First-principles data

La4BiAs2Se (P2/m), Sb on the Bi site, sublattice concentration 1/4 / GGA-PBEsol / density of states N(E) averaged over approximately EF ± 0.4 eV: 0.320 states/eV per atom